First-principles data

DFT-r2SCAN predicts that a neutral Sn vacancy in SnGe3 (space group Fmm2, #42) (32 atoms per supercell) has an average displacement of first-nearest-neighbor atoms away from the defect site of -0.253 angstrom and a max. displacement of host atoms of 0.472 angstrom.

DFT-PBEsol predicts that a neutral Sb vacancy in In4PAs2Sb (space group Pmm2, #25) (32 atoms per supercell) has an average displacement of first-nearest-neighbor atoms away from the defect site of -0.281 angstrom and a max. displacement of host atoms of 0.676 angstrom.